Crystal, Symmetry, System, Theory, Electron work function [eV]
WRuN, P4/nmm, "(100) surface, 7.0 Å film", DFT-PBEsol, 4.7
RuAl2, I4/mmm, "(100) surface, 6.3 Å film", DFT-PBE, 4.3